Calculated properties

hybrid DFT (HSE06) run on Cs2CaSn4 (C2/c, #15) finished: calculated direct gap Eg^dir = 1.44 eV
r²SCAN+rVV10 run on Tl5ScO4 (P2_1/m, #11) finished: calculated direct gap Eg^dir = 1.41 eV
hybrid DFT (HSE06) run on Zn3Ir4Te9 (R3, #146) finished: calculated direct gap Eg^dir = 0.63 eV
hybrid DFT (HSE06) run on Bi3CuTe4Br2 (P31m, #157) finished: calculated direct gap Eg^dir = 1.47 eV
r²SCAN+rVV10 run on KNaCrCl4 (P2_1, #4) finished: calculated direct gap Eg^dir = 1.48 eV
hybrid DFT (HSE06) run on Lu6TeO12 (R-3, #148) finished: calculated direct gap Eg^dir = 4.63 eV
r²SCAN+rVV10 run on Zn2CoSe3·8H2O (P2_1, #4) finished: calculated direct gap Eg^dir = 1.45 eV
HSEsol run on RbPS3 (P2_12_12_1, #19) finished: calculated direct gap Eg^dir = 4.08 eV, density ρ = 2.48 g cm⁻³, decomposition energy (negative if stable) = 7 meV per atom
hybrid DFT (HSE06) run on Tl2HgF4 (I4/mmm) finished: calculated direct gap Eg^dir = 4.26 eV, density ρ = 7.83 g cm⁻³, decomposition energy (negative if stable) = 44 meV per atom
DFT-PBE run on AgBaErS3 (C2/m, #12) (remark: 4f levels left out) finished: calculated direct gap Eg^dir = 1.06 eV
HSEsol run on Na4SI2 (I4/mmm) finished: calculated direct gap Eg^dir = 3.75 eV, density ρ = 2.83 g cm⁻³
DFT (r2SCAN) run on CsNiPO4 (P-1) finished: calculated direct gap Eg^dir = 1.81 eV
r²SCANh run on ordered MgSe0.2S0.8 (I-4, #82) finished: calculated direct gap Eg^dir = 4.50 eV, density ρ = 2.34 g cm⁻³, decomposition energy (negative if stable) = 30 meV per atom
hybrid DFT (HSE06) run on ZnGaSbTe (Pmn21) finished: calculated direct gap Eg^dir = 1.49 eV
hybrid DFT (HSE06) run on KNbSe2 (P6_3/mmc, #194) finished: calculated direct gap Eg^dir = 1.32 eV
DFT-PBE run on Cr(SO4)F (C2/c) finished: calculated direct gap Eg^dir = 1.84 eV